Relaxed structures from a DFT study of an O vacancy holding one H in amorphous In-Ge oxide (In:Ge = 5:1)

They can include metastable forms and reference structures, such as a clean host or a free molecule. Learned potentials proposed many of the starting structures, and made any amorphous part.

A periodic cell (Ge10HIn50O94, charge +1), relaxed in HSE06:
155
Lattice="12.7731 0 0 0 12.7731 0 0 0 12.7731" pbc="T T T"
In 4.208 2.01 0.041
O 12.418 8.983 0.023
O 1.708 6.667 0.117
In 1.082 0.731 0.24
O 4.225 4.242 0.32
O 4.74 6.728 0.341
O 3.221 9.447 0.4
O 6.129 1.082 0.483
O 0.598 4.092 0.529
In 9.321 5.053 0.619
O 6.126 8.99 0.66
O 11.068 6.234 0.838
O 10.174 3.184 0.927
Ge 4.478 8.344 0.879
O 0.74 11.394 0.859
O 7.439 3.889 1.038
In 9.18 11.036 1.047
H 10.527 0.453 1.106
In 8.505 1.993 1.304
O 9.516 8.962 1.41
In 0.378 5.984 1.551
In 12.054 3.107 1.739
In 7.826 7.765 1.709
In 2.815 11.316 1.68
O 9.905 0.28 1.825
In 0.164 9.731 2.028
O 4.12 2.325 2.174
O 7.495 11.364 2.156
In 6.176 0.237 2.381
O 1.846 0.574 2.397
In 3.738 4.571 2.424
O 8.566 5.968 2.522
O 0.615 7.811 2.616
O 4.098 8.154 2.601
O 11.23 10.813 2.551
O 4.483 11.838 2.739
O 2.35 6.069 2.858
O 7.417 1.837 3.1
O 5.514 5.463 3.074
O 2.034 9.814 3.079
Ge 2.808 1.761 3.229
In 7.322 4.233 3.171
O 12.199 4.849 3.152
Ge 2.334 7.907 3.187
In 11.599 12.74 3.249
O 11.959 1.948 3.389
O 2.152 3.395 3.478
O 7.036 8.411 3.457
O 9.397 3.765 3.622
In 10.198 5.657 3.833
In 10.419 9.482 3.979
In 7.103 10.45 4
In 5.35 7.385 4.158
O 10.807 7.523 4.21
O 6.387 12.476 4.562
O 3.546 1.196 4.71
O 9.022 10.704 4.718
In 0.813 4.447 4.79
In 4.361 11.943 4.813
In 10.492 2.638 4.877
O 3.044 7.775 4.873
O 10.294 0.536 4.977
O 12.258 9.539 4.967
O 5.254 9.79 5
O 0.018 12.402 5.046
O 6.771 3.63 5.06
In 7.252 1.501 5.453
O 0.716 6.449 5.589
O 6.391 6.481 5.732
O 9.316 5.868 5.822
In 0.966 10.627 5.781
O 11.922 3.694 5.891
O 2.889 11.165 5.923
O 4.304 4.437 6.04
Ge 11.494 0.036 6.147
Ge 5.971 4.784 6.126
In 11.798 7.776 6.076
Ge 2.078 7.33 6.304
In 3.729 2.425 6.483
O 8.972 2.625 6.465
O 1.864 3.609 6.503
O 7.376 9.45 6.498
In 8.213 7.495 6.62
Ge 5.653 9.746 6.733
O 5.65 1.51 6.835
O 9.958 8.743 6.777
O 1.149 8.711 6.936
In 8.993 10.811 6.859
O 8.126 0.027 7.146
O 10.983 11.479 7.127
O 5.269 11.365 7.306
In 8.912 4.643 7.397
O 11.759 1.174 7.47
O 2.648 1.091 7.636
In 0.153 2.993 7.588
O 2.996 6.703 7.592
O 6.791 4.518 7.668
O 5.189 8.404 7.667
O 0.912 11.371 7.889
In 3.092 11.87 7.891
O 11.573 7.234 8.142
O 0.52 5.13 8.211
In 6.294 0.18 8.296
In 9.201 1.562 8.261
In 2.611 4.829 8.257
O 8.593 6.554 8.476
O 4.025 3.357 8.623
O 10.151 3.63 8.773
O 8.93 10.222 8.886
In 12.025 12.184 8.936
In 10.312 8.7 8.986
In 1.109 9.528 8.972
O 3.155 10.081 9.054
Ge 12.648 6.365 9.212
O 7.402 2.066 9.291
O 0.962 2.557 9.411
In 5.951 3.624 9.414
In 4.602 8.605 9.579
O 10.115 0.3 9.652
In 2.941 1.816 9.656
O 11.839 10.126 9.698
O 3.938 12.747 9.698
O 0.74 7.678 9.958
O 6.998 12.255 10.108
Ge 10.566 4.234 10.379
O 2.267 4.814 10.397
O 11.83 5.473 10.494
In 7.989 6.615 10.495
In 8.887 11.455 10.472
O 6.613 8.237 10.557
O 6.303 5.233 10.681
O 9.73 7.894 10.825
O 12.627 0.004 10.907
O 3.428 7.606 10.859
O 5.204 2.339 10.973
O 1.518 10.28 11.042
O 11.471 2.949 11.13
O 5.094 10.2 11.075
In 3.374 11.317 11.081
O 9.188 4.842 11.211
In 6.908 1.173 11.28
In 0.806 3.584 11.261
In 10.835 1.014 11.561
Ge 6.529 9.515 11.745
O 2.321 2.097 11.776
In 1.681 8.369 11.83
In 12.38 10.848 11.765
In 3.275 5.768 11.854
O 7.963 10.413 12.06
O 10.375 11.547 12.132
O 8.801 1.178 12.16
In 10.627 7.957 12.632
In 6.158 5.144 12.746
O 7.822 6.567 12.758
O 3.157 12.557 12.758

A periodic cell (Ge10HIn50O94, charge +1), relaxed in r2SCAN:
155
Lattice="12.7731 0 0 0 12.7731 0 0 0 12.7731" pbc="T T T"
O 3.054 12.54 0.022
In 1.028 0.711 0.11
O 12.365 8.949 0.08
O 1.756 6.609 0.169
O 6.036 0.891 0.354
O 0.573 4.108 0.428
O 4.192 4.1 0.352
O 4.629 6.53 0.538
O 3.103 9.395 0.455
In 9.297 5.006 0.586
O 6.004 8.874 0.633
O 11.002 6.253 0.817
Ge 4.351 8.229 0.841
O 10.205 3.176 0.92
O 7.419 3.81 1.032
In 9.088 11.117 1.022
O 0.724 11.388 1.015
In 8.556 1.931 1.34
O 9.874 0.305 1.549
In 0.265 5.967 1.464
O 9.354 8.926 1.477
In 12.123 2.964 1.641
In 7.676 7.661 1.698
In 2.776 11.206 1.69
O 4.335 1.919 2.134
O 7.348 11.388 2.098
In 0.046 9.744 2.174
In 3.776 4.848 2.329
In 6.021 0.293 2.352
O 11.001 10.764 2.352
O 8.542 5.9 2.51
O 0.677 7.81 2.485
O 3.996 8.123 2.606
O 1.795 0.697 2.725
O 4.363 11.793 2.809
H 0.93 0.951 3.137
O 7.358 1.852 3.122
O 12.252 4.764 3.071
O 5.547 5.56 3.133
O 2.271 6.033 3.125
In 11.16 12.688 3.13
In 7.304 4.201 3.169
Ge 3.054 1.827 3.295
O 12.056 1.782 3.325
Ge 2.286 7.888 3.269
O 1.953 9.843 3.298
O 2.432 3.465 3.377
O 7.06 8.427 3.477
O 9.41 3.658 3.619
In 10.184 9.303 3.685
In 10.214 5.55 3.792
In 7.08 10.492 3.964
O 10.844 7.427 4.058
In 5.319 7.517 4.231
O 12.179 9.529 4.574
O 9.062 10.724 4.584
O 6.377 12.468 4.553
In 0.97 4.585 4.657
O 3.721 1.258 4.787
In 10.617 2.613 4.879
In 4.379 11.94 4.903
O 12.751 12.329 4.868
O 10.26 0.521 4.999
O 3.042 7.861 4.953
O 5.199 9.723 5.007
O 6.707 3.677 5.076
In 1.043 10.534 5.289
In 7.316 1.522 5.394
O 0.715 6.544 5.573
O 6.435 6.569 5.75
O 12.05 3.753 5.78
O 9.344 5.883 5.778
In 11.77 7.848 5.94
O 2.807 11.229 5.931
Ge 11.566 12.739 6.083
O 4.331 4.637 6.233
Ge 6.029 4.881 6.167
O 9.025 2.657 6.426
O 1.962 3.675 6.378
Ge 2.016 7.466 6.355
O 7.392 9.512 6.38
In 3.834 2.506 6.509
In 8.221 7.527 6.57
O 9.983 8.747 6.657
Ge 5.676 9.748 6.736
In 9.066 10.816 6.745
O 5.737 1.579 6.826
O 1.006 8.876 6.811
O 8.181 0.021 7.067
O 11.047 11.445 7.111
O 5.226 11.391 7.219
O 11.769 1.196 7.355
In 9.004 4.67 7.375
In 0.263 2.988 7.474
O 2.669 1.167 7.589
O 6.886 4.597 7.693
O 2.882 6.939 7.734
O 5.307 8.402 7.715
In 2.986 11.906 7.901
In 2.727 4.926 8.132
O 0.608 5.13 8.13
O 11.611 7.22 8.082
O 0.898 11.524 8.092
In 6.356 0.162 8.209
In 9.272 1.551 8.216
O 8.689 6.663 8.465
O 4.052 3.386 8.599
O 10.182 3.601 8.746
O 8.888 10.137 8.763
In 10.268 8.607 8.94
In 0.993 9.584 8.943
O 3.087 10.038 9.024
In 11.994 12.275 9
O 7.422 2.003 9.231
Ge 12.683 6.329 9.153
O 0.897 2.485 9.357
In 6.005 3.579 9.359
In 2.939 1.859 9.624
In 4.514 8.575 9.57
O 10.11 0.278 9.669
O 11.755 10.125 9.714
O 3.856 12.738 9.71
O 0.742 7.663 9.939
O 6.977 12.157 10.021
O 2.283 4.799 10.301
Ge 10.569 4.149 10.382
O 11.908 5.349 10.434
In 8.866 11.331 10.384
In 7.957 6.619 10.47
O 6.541 8.21 10.546
O 6.261 5.224 10.629
O 9.675 7.911 10.84
O 5.184 2.342 10.918
O 12.559 0.016 11.123
O 11.423 2.835 11.15
O 3.503 7.621 11.053
O 1.449 10.249 11.077
O 5.006 10.188 11.089
In 3.286 11.3 11.068
In 6.851 1.082 11.208
In 0.75 3.585 11.161
O 9.194 4.842 11.166
O 2.302 2.101 11.706
Ge 6.444 9.488 11.741
In 10.675 0.924 11.768
In 3.256 5.671 11.824
In 12.298 10.783 11.798
In 1.6 8.317 11.852
O 7.891 10.368 12.047
O 10.276 11.448 12.035
O 8.685 1.321 12.09
In 6.141 5.002 12.679
O 7.753 6.493 12.73
In 10.512 8.012 12.675
In 4.174 1.889 12.754

A periodic cell (Ge10HIn50O94, charge +1), relaxed in HSE06:
155
Lattice="12.7731 0 0 0 12.7731 0 0 0 12.7731" pbc="T T T"
O 12.355 8.968 0.035
In 1.012 0.715 0.081
O 1.724 6.636 0.151
O 6.016 0.896 0.349
O 0.56 4.121 0.431
O 4.197 4.139 0.368
O 4.638 6.572 0.499
O 3.121 9.384 0.46
In 9.306 5.012 0.595
O 6.02 8.891 0.638
O 11.003 6.266 0.814
O 10.203 3.187 0.948
Ge 4.378 8.249 0.87
O 7.43 3.821 1.03
In 9.085 11.117 1.022
O 0.753 11.385 0.973
In 8.587 1.924 1.35
In 0.267 5.97 1.473
O 9.381 8.953 1.453
O 9.827 0.26 1.633
In 12.125 2.959 1.622
In 7.73 7.678 1.708
In 2.788 11.216 1.651
O 4.314 1.942 2.125
In 0.081 9.74 2.072
O 7.336 11.377 2.09
In 6.027 0.291 2.334
In 3.774 4.829 2.357
O 11.075 10.748 2.406
O 8.556 5.9 2.516
O 0.649 7.819 2.495
O 4.002 8.125 2.616
O 1.778 0.74 2.731
O 4.341 11.825 2.792
H 0.914 1.017 3.123
O 7.36 1.848 3.102
O 12.252 4.774 3.082
O 5.544 5.544 3.126
O 2.266 6.05 3.058
In 11.198 12.693 3.126
In 7.32 4.195 3.156
Ge 3.05 1.836 3.298
O 12.064 1.788 3.306
Ge 2.276 7.889 3.251
O 1.936 9.835 3.27
O 2.443 3.477 3.413
O 7.026 8.429 3.444
O 9.42 3.671 3.644
In 10.205 5.559 3.817
In 10.266 9.338 3.753
In 7.079 10.487 3.944
O 10.798 7.433 4.122
In 5.329 7.499 4.222
O 6.372 12.468 4.531
O 9.031 10.673 4.616
In 0.943 4.565 4.675
O 12.174 9.495 4.718
O 3.724 1.262 4.78
In 10.611 2.602 4.878
O 3.021 7.841 4.928
In 4.381 11.946 4.881
O 12.749 12.285 4.858
O 10.295 0.521 4.991
O 5.228 9.733 5.007
O 6.75 3.678 5.061
In 1.064 10.505 5.285
In 7.293 1.521 5.387
O 0.705 6.521 5.579
O 12.06 3.699 5.784
O 9.327 5.863 5.808
O 6.423 6.555 5.75
O 2.813 11.244 5.909
In 11.76 7.823 5.99
Ge 6.029 4.86 6.144
Ge 11.583 12.722 6.072
O 4.348 4.576 6.176
Ge 2.021 7.428 6.341
O 9.021 2.63 6.432
O 1.958 3.678 6.393
In 3.831 2.503 6.509
O 7.386 9.479 6.451
In 8.218 7.505 6.607
O 9.965 8.729 6.715
Ge 5.671 9.752 6.738
O 5.731 1.564 6.818
O 1.064 8.846 6.832
In 9.046 10.799 6.77
O 8.16 0.008 7.075
O 11.014 11.458 7.104
O 5.227 11.391 7.222
O 11.842 1.156 7.342
In 8.969 4.647 7.386
In 0.288 2.949 7.466
O 2.668 1.175 7.586
O 6.86 4.566 7.678
O 2.908 6.863 7.68
O 5.24 8.426 7.708
In 2.971 11.914 7.881
O 0.586 5.124 8.143
O 11.595 7.221 8.101
O 0.896 11.499 8.065
In 6.343 0.16 8.207
In 9.218 1.545 8.221
In 2.686 4.901 8.175
O 8.647 6.617 8.482
O 4.045 3.394 8.61
O 10.13 3.597 8.769
O 8.914 10.165 8.799
In 1.022 9.579 8.928
In 10.279 8.632 8.958
O 3.098 10.066 9.035
In 11.983 12.246 8.96
O 7.4 2.02 9.239
Ge 12.674 6.33 9.155
O 0.921 2.521 9.358
In 5.991 3.599 9.375
O 10.104 0.285 9.64
In 2.935 1.86 9.619
In 4.525 8.598 9.58
O 11.778 10.118 9.692
O 3.835 12.746 9.689
O 0.743 7.666 9.916
O 6.976 12.201 10.026
O 2.276 4.808 10.338
Ge 10.563 4.162 10.38
O 11.892 5.359 10.424
In 8.847 11.361 10.401
In 7.96 6.624 10.486
O 6.547 8.223 10.562
O 6.292 5.216 10.657
O 9.681 7.912 10.837
O 5.201 2.359 10.934
O 3.477 7.606 10.992
In 3.29 11.311 11.043
O 12.553 0.001 11.056
O 11.422 2.853 11.143
O 1.459 10.247 11.068
O 5.004 10.191 11.102
In 6.862 1.112 11.223
In 0.758 3.586 11.173
O 9.211 4.858 11.192
In 10.692 0.93 11.692
O 2.317 2.108 11.697
In 12.299 10.788 11.747
In 3.242 5.697 11.847
In 1.62 8.321 11.815
Ge 6.444 9.498 11.753
O 7.879 10.396 12.046
O 10.281 11.467 12.033
O 8.707 1.287 12.109
In 6.146 5.03 12.703
In 10.518 8.011 12.665
In 4.174 1.918 12.753
O 7.762 6.507 12.752
O 3.045 12.54 12.764

A periodic cell (Ge10HIn50O94, charge +1), relaxed in r2SCAN:
155
Lattice="12.7731 0 0 0 12.7731 0 0 0 12.7731" pbc="T T T"
In 6.172 5.092 -0.001
O 1.647 6.526 0.01
In 1.37 0.486 0.073
In 4.188 2.103 0.115
O 12.416 8.95 0.119
O 4.728 6.69 0.323
O 5.94 1.023 0.426
O 4.23 4.237 0.406
O 3.122 9.308 0.479
O 0.512 3.986 0.578
In 9.321 5.04 0.594
O 6.084 8.973 0.69
O 10.217 3.172 0.794
O 11.081 6.209 0.881
Ge 4.457 8.284 0.901
O 0.837 11.328 0.882
O 7.476 3.816 1.025
In 9.208 11.122 1.019
O 10.243 0.43 1.406
In 8.658 1.911 1.39
In 0.407 5.984 1.549
O 9.402 8.902 1.455
In 2.909 11.191 1.63
In 7.733 7.69 1.716
In 11.91 3.272 1.929
O 1.951 0.739 2.135
O 7.521 11.515 2.124
In 0.096 9.827 2.205
O 4.295 2.336 2.306
O 10.97 10.761 2.291
In 6.105 0.335 2.371
O 8.595 5.914 2.53
O 0.717 7.867 2.528
In 3.839 4.612 2.562
O 4.115 8.155 2.645
O 4.468 11.828 2.784
O 2.368 6.069 2.923
O 5.636 5.558 3.04
In 11.549 12.726 3.038
O 7.47 1.85 3.112
In 7.396 4.194 3.141
Ge 2.833 1.806 3.193
O 12.259 4.958 3.241
Ge 2.365 7.895 3.238
O 2.066 9.866 3.248
H 0.307 11.827 3.338
O 12.07 1.927 3.389
O 2.206 3.442 3.483
O 7.122 8.454 3.489
O 9.597 3.668 3.558
In 10.2 9.386 3.686
In 10.215 5.64 3.873
In 7.101 10.528 3.944
In 5.392 7.508 4.238
O 10.802 7.529 4.18
O 6.403 12.527 4.536
O 12.192 9.658 4.601
O 3.439 1.173 4.713
O 9.033 10.724 4.655
In 10.637 2.544 4.946
In 0.882 4.537 4.853
O 3.053 7.823 4.937
In 4.404 11.991 4.899
O 10.524 0.396 4.963
O 5.26 9.755 4.969
O 6.923 3.663 5.06
In 1.102 10.688 5.144
In 7.331 1.508 5.466
O 0.694 6.572 5.616
O 6.471 6.541 5.738
O 0.479 12.614 5.68
O 4.404 4.526 5.797
O 9.33 5.853 5.814
O 12.156 3.493 5.938
In 11.81 7.984 6
O 2.9 11.134 5.954
Ge 6.065 4.831 6.067
Ge 11.653 12.727 6.252
In 3.789 2.549 6.399
O 9.047 2.601 6.439
Ge 2.02 7.492 6.358
O 2.017 3.798 6.499
O 7.401 9.489 6.456
In 8.25 7.529 6.613
O 9.987 8.782 6.75
Ge 5.678 9.773 6.717
O 5.629 1.525 6.752
O 1.032 8.932 6.825
In 9.05 10.829 6.799
O 8.148 0.045 7.136
O 5.263 11.424 7.166
O 11.046 11.409 7.214
In 8.963 4.644 7.404
In 0.536 2.591 7.499
O 11.604 1.182 7.585
O 2.483 1.344 7.56
O 6.83 4.543 7.639
O 5.245 8.408 7.645
O 2.909 6.912 7.704
In 2.874 12.057 7.806
O 11.546 7.22 8.108
In 6.252 0.191 8.259
In 9.284 1.543 8.283
In 2.629 4.958 8.284
O 0.565 5.107 8.263
O 4.103 3.472 8.477
O 8.635 6.587 8.477
O 0.956 11.681 8.523
O 10.055 3.577 8.824
O 8.881 10.177 8.835
In 10.299 8.68 9.004
In 1.035 9.62 8.975
O 3.147 10.117 8.97
In 11.892 12.273 9.118
Ge 12.605 6.341 9.194
O 7.35 2.002 9.267
In 5.995 3.634 9.377
O 3.965 0.075 9.499
O 0.982 2.42 9.513
In 4.526 8.55 9.523
In 3.06 2.001 9.71
O 10.07 0.3 9.816
O 11.768 10.163 9.777
O 0.64 7.707 9.958
O 6.889 12.18 10.079
Ge 10.558 4.118 10.422
O 2.423 4.551 10.42
In 8.8 11.387 10.442
O 11.881 5.33 10.505
In 7.995 6.602 10.494
O 6.573 8.18 10.551
O 6.294 5.208 10.693
O 3.35 7.526 10.797
In 3.372 11.307 10.832
O 5.042 2.363 10.901
O 9.735 7.869 10.864
O 11.411 2.779 11.148
O 4.993 10.082 11.095
O 1.497 10.253 11.066
O 9.191 4.828 11.211
In 6.747 1.107 11.253
In 0.715 3.568 11.274
O 12.553 0.139 11.486
Ge 6.476 9.465 11.739
In 3.3 5.706 11.83
In 1.62 8.32 11.838
In 12.344 10.784 11.84
In 10.615 0.93 11.938
O 2.299 2.094 11.901
O 10.301 11.398 12.018
O 7.884 10.39 12.072
O 8.571 1.152 12.201
O 3.286 12.369 12.63
In 10.599 7.966 12.702
O 7.796 6.53 12.756

A periodic cell (Ge10HIn50O94, charge +1), relaxed in HSE06:
155
Lattice="12.7731 0 0 0 12.7731 0 0 0 12.7731" pbc="T T T"
O 1.62 6.573 0.008
In 1.415 0.498 0.148
In 4.212 2.143 0.108
O 12.404 8.998 0.102
O 4.73 6.692 0.333
O 5.95 1.046 0.431
O 4.24 4.268 0.371
O 3.155 9.316 0.48
O 0.523 4.018 0.574
In 9.325 5.063 0.596
O 6.091 8.966 0.665
O 10.214 3.212 0.844
O 11.085 6.233 0.872
Ge 4.473 8.282 0.907
O 0.91 11.298 0.908
O 7.468 3.848 1.029
In 9.218 11.104 1.013
O 10.193 0.415 1.39
In 8.659 1.938 1.364
O 9.406 8.904 1.416
In 0.408 6.018 1.559
In 7.759 7.699 1.704
In 2.945 11.162 1.65
In 11.932 3.318 1.919
O 7.522 11.483 2.112
O 1.921 0.792 2.182
In 0.107 9.859 2.21
O 4.235 2.416 2.276
O 10.958 10.746 2.301
In 6.142 0.308 2.35
In 3.823 4.635 2.528
O 8.596 5.926 2.53
O 0.718 7.903 2.528
O 4.126 8.177 2.647
O 2.384 6.112 2.826
O 4.479 11.853 2.796
In 11.528 12.752 2.992
O 7.473 1.843 3.075
In 7.392 4.203 3.134
O 5.607 5.542 3.078
Ge 2.821 1.861 3.206
Ge 2.372 7.911 3.224
O 12.007 1.951 3.348
O 12.25 4.978 3.253
O 2.08 9.865 3.275
H 0.264 11.844 3.273
O 7.077 8.448 3.446
O 2.191 3.488 3.519
O 9.56 3.704 3.607
In 10.235 9.41 3.726
In 10.198 5.657 3.885
In 7.075 10.511 3.915
In 5.398 7.476 4.224
O 10.766 7.542 4.223
O 6.417 12.534 4.527
O 12.209 9.655 4.63
O 3.472 1.218 4.699
O 8.975 10.655 4.677
O 10.511 0.399 4.913
In 10.614 2.544 4.928
In 0.842 4.503 4.899
O 3.044 7.781 4.917
In 4.42 12.038 4.906
O 6.9 3.652 5.04
O 5.294 9.768 4.982
In 1.137 10.647 5.179
In 7.318 1.518 5.455
O 0.683 6.548 5.607
O 0.457 12.571 5.6
O 6.468 6.525 5.74
O 9.331 5.83 5.839
O 12.164 3.402 5.942
O 4.404 4.495 5.853
In 11.814 7.983 6.018
O 2.924 11.179 5.956
Ge 6.061 4.817 6.064
Ge 11.64 12.704 6.175
Ge 2.025 7.443 6.345
In 3.79 2.535 6.424
O 9.036 2.579 6.44
O 1.999 3.752 6.522
In 8.261 7.496 6.635
O 7.389 9.431 6.564
O 5.631 1.497 6.748
Ge 5.67 9.766 6.728
O 9.979 8.758 6.773
O 1.067 8.897 6.816
In 9.016 10.794 6.803
O 8.168 0.028 7.139
O 11.024 11.369 7.107
O 5.285 11.414 7.199
In 8.952 4.619 7.415
O 11.614 1.113 7.54
In 0.564 2.479 7.479
O 2.488 1.299 7.553
O 6.83 4.513 7.626
O 5.142 8.426 7.633
O 2.906 6.836 7.672
In 2.871 12.022 7.841
O 11.571 7.261 8.125
In 6.299 0.181 8.239
O 0.553 5.143 8.242
In 9.279 1.536 8.283
In 2.591 4.91 8.302
O 0.911 11.624 8.444
O 4.082 3.443 8.516
O 8.627 6.551 8.486
O 10.035 3.562 8.841
O 8.95 10.217 8.851
In 10.3 8.676 9.018
In 1.053 9.598 8.98
O 3.134 10.119 9.003
In 11.807 12.139 8.986
O 7.347 2 9.246
Ge 12.618 6.357 9.197
In 5.989 3.627 9.368
O 3.893 0.053 9.548
O 1.019 2.461 9.495
In 4.527 8.563 9.535
In 3.059 1.973 9.73
O 10.102 0.287 9.791
O 11.779 10.144 9.787
O 0.665 7.713 9.961
O 6.907 12.211 10.077
Ge 10.569 4.126 10.421
O 2.389 4.602 10.446
O 11.875 5.343 10.479
In 8.006 6.596 10.497
O 6.586 8.181 10.548
In 8.797 11.404 10.455
O 6.334 5.186 10.678
O 3.363 7.568 10.832
O 5.066 2.356 10.901
O 9.736 7.87 10.864
In 3.374 11.296 10.884
O 5.022 10.101 11.067
O 1.49 10.277 11.069
O 11.421 2.801 11.166
O 9.219 4.844 11.223
In 6.758 1.123 11.253
In 0.731 3.554 11.281
O 12.569 0.181 11.657
Ge 6.483 9.463 11.73
In 3.268 5.747 11.848
In 1.616 8.357 11.846
In 12.361 10.834 11.847
In 10.624 0.931 11.921
O 2.324 2.087 11.909
O 10.299 11.41 12.007
O 7.876 10.406 12.061
O 8.592 1.231 12.16
In 6.176 5.103 12.742
In 10.619 7.981 12.688
O 3.305 12.357 12.673
O 7.792 6.532 12.757
